At the r2SCAN+SOC level, Ba2Au3CuAs4 in C222 shows an average DOS within approximately ±0.4 eV of the Fermi level of 0.352 states/eV per atom.